Calculated properties

- anatase HfO2: DFT (LDA) average high-frequency dielectric constant 4.091 [experimental value: HfO2 (phase not stated): electronic permittivity 4 (refractive index squared)]
- monoclinic As2 Co1 Mn1 P2 in P2/m, monoclinic, 1/1 superlattice: SCAN magnetic moment per atom 0.2 Bohr magnetons per atom
- Hf1 Se2, freestanding sheet: PBE+D3(BJ) E_vac − E_CBM 5.5 eV
- triclinic ordered In0.25Ga0.25Al0.5As0.75Sb0.25 in P1, triclinic, 1/1 superlattice: DFT-PBEsol directionally averaged hole effective mass (harmonic mean) 0.117 mₑ
- ordered In0.5Ga0.5O, freestanding sheet, 2L, θ = 180°, O-over-hollow registry: HSE03 (remark: doubtful: differences from other cells or methods may come from unequal k-meshes, smearings or other settings) E_vac − E_CBM 7.4 eV
- beta-Mg2Si: DFT-r2SCAN ΔEf -0.2 eV/atom [experimental value: formation enthalpy -63.59 kJ/mol (cubic)]
- Zn4SSe2Te in I-42m: DFT-PBE average electron effective mass 0.10 mₑ
- Cd3SSe2 in Imm2: GLLB-SC average electron effective mass 0.12 mₑ